First-principles data

## the first intermediate in the aqueous cleavage of the Si-C bond of SiF3-C(SiH3)3 (a cluster model of SiC or SiCO) by F⁻, 3 further explicit waters, etchant at 1 mol/L, associative path; at this point: adduct
B3LYP-D4/C-PCM results
Si-C distance (bond to the leaving group): 1.876 Å

## monoclinic ZrO2 (P21/c), Rh on Zr's site, charge -2, spin 1/2, about C1 symmetry, nucleus: Zr with 7 O at 1.98 to 2.27 Å, 3.26 Å from the atom with the most spin
PBEsol on HSE06 geometries results
remark: hardly checked against measurements for such a metal; this charge is never the stable one; the isotropic part lacks core polarization
axial ⁹¹Zr hyperfine coupling b (A∥ = a + 2b): 0.45 MHz

## 4H-CSi (P6_3mc, No. 186), Ga–F complex (Ga_Si–F_C), 4H polytype, charge +1, spin 1/2, on the hexagonal site of Si and the quasi-cubic site of C, about C1 symmetry, nucleus: Si with 3 C at 1.85 to 1.86 Å, with the most spin
hybrid DFT (HSE06) results
remark: this charge is never the stable one
net spin on the atom (in its Voronoi cell): 0.400 electrons
net s spin on the atom (in its PAW sphere): 0.030 electrons
net p spin on the atom (in its PAW sphere): 0.167 electrons
net d spin on the atom (in its PAW sphere): 0.002 electrons

## reaction of GeH3–SiH3 (model compound for SiGe) with HF and the H3O⁺ ion that cleaves the Ge–Si linkage in water, direct mechanism with no adduct intermediate, 3 additional explicit waters, preformed etchant complex at 1 mol/L
ωB97M-V/SMD//B3LYP-D4 results
remark: this method missed its lab check; ωB97M-V's barriers for Ge and SiGe are far above those from measured etch rates
gas-phase electronic part of the Gibbs energy barrier at 25 °C: 196.6 kJ/mol
continuum solvation part of the Gibbs energy barrier at 25 °C: -52.7 kJ/mol
zero-point part of the Gibbs energy barrier at 25 °C: -0.6 kJ/mol
thermal enthalpy part of the Gibbs energy barrier at 25 °C: 1.6 kJ/mol
entropic (-TΔS) part of the Gibbs energy barrier at 25 °C: 45.7 kJ/mol

## gaseous Rh(NO), name: nitrosylrhodium
binary-encounter-Bethe (BEB) theory on G0W0 levels//ωB97X-D3(BJ) results
remark: not checked against measurements
electron-impact ionization rate coefficient (Maxwellian electrons, kT = 2 eV): 9.9e-16 m³/s
electron-impact ionization rate coefficient (Maxwellian electrons, kT = 3 eV): 5.4e-15 m³/s
electron-impact ionization rate coefficient (Maxwellian electrons, kT = 5 eV): 2.4e-14 m³/s
electron-impact ionization rate coefficient (Maxwellian electrons, kT = 10 eV): 9.5e-14 m³/s

## OH⁻ attack on a SiF3-Ge(SiH3)3 cluster representing SiGe with Si–Ge bond rupture in aqueous medium, 3 extra explicit H2O, [etchant] = 1 M, associative pathway
PBE0-D3(BJ)/SMD//B3LYP-D4 results
remark: this method missed its lab check
Gibbs energy of the first intermediate relative to the separated reactants (adduct, 25 °C): -69.4 kJ/mol
Gibbs energy of the second transition state relative to the separated reactants (Si-Ge breaks, 25 °C): -43.7 kJ/mol
Gibbs energy of the second intermediate relative to the separated reactants (with the bond broken and a new group on the center, 25 °C): -61.0 kJ/mol
Gibbs energy of the third transition state relative to the separated reactants (Si-O forms, 25 °C): -46.7 kJ/mol
Gibbs energy of the third intermediate relative to the separated reactants (with the bond broken and a new group on the center, 25 °C): -58.0 kJ/mol
Gibbs energy of the fourth intermediate relative to the separated reactants (with the bond broken and a new group on the center, 25 °C): -57.2 kJ/mol

## CHOH adsorbed on Ru(10-15) precovered with 1.8 acac per nm², 1.69 nm² cell, acac: acetylacetonate
rev-vdW-DF2 results
net Bader charge on the adsorbate: -0.32 e
work function change on adsorption: -0.06 eV
highest harmonic wavenumber of the adsorbate: 3349 cm-1

## Al(dmap)Cl adsorbed on Al/Cu-terminated η2-CuAl(001) (axes b < c < a), dmap: 1-dimethylamino-2-propoxide
rev-vdW-DF2 results
Al-N bond length within the adsorbate: 2.09 Å
longest C-N bond length within the adsorbate: 1.49 Å
Al-Cl bond length within the adsorbate: 2.26 Å

## COOH adsorbed on Mo(110) precovered with 1.1 PhMe per nm², 1.75 nm² cell
r2SCAN+rVV10//rev-vdW-DF2 results
remark: the same calculation in rev-vdW-DF2 missed its lab check on clean surfaces; the clean surface's cell may differ in width
change in adsorption energy from the clean surface (positive if weaker): -0.02 eV

## gas-phase proton-transfer reaction Mo(CH2CHCH2)4 + HI → Mo(CH2CHCH2)3I + CH3CHCH2
PBE0-D3(BJ)//ωB97X-D3(BJ) results
remark: the same calculation in ωB97M-V missed its lab check on transition metals' reaction enthalpies
reaction enthalpy at 298 K: -80.5 kJ/mol

## Si0.5Ge0.5(100)-(2×1):Cl with one Cl per dimer atom, C atom (bonded to H and 2 C; one of 5 alike) of intact adsorbed aniline, at a coverage of 0.82/nm²
PBEsol ΔSCF on r2SCAN+rVV10 geometries results
remark: not checked against measurements; one random arrangement of the alloy
core-level C 1s binding-energy shift (relative to C bonded to H and 2 C in gaseous aniline, a mean over 5 such atoms): 0.32 eV

## rearranged form of amorphous HfO2 with F, then modified (added HF: 1.7 per nm²), recoil ejection of HfF5 from the surface, outward-normal kick to the whole HfF5 group incl. shared ligands, 1 Hf-O and 4 F-Hf bonds to the surface, Hf 1.84 Å below the highest atom, 1.19 nm² cell, 0 K, one trajectory, 10.25 eV recoil
r2SCAN molecular dynamics results
remark: may be off, as the trajectory didn't conserve energy well; a learned potential made the glass
gain in potential energy (at 20.8 fs): 1.71 eV
gain in potential energy (at 43.3 fs): 3.42 eV
gain in potential energy (at 71.8 fs): 4.75 eV
gain in potential energy (at 103.3 fs): 5.16 eV
gain in potential energy (at 140.8 fs): 5.38 eV
gain in potential energy (at 184.3 fs): 5.93 eV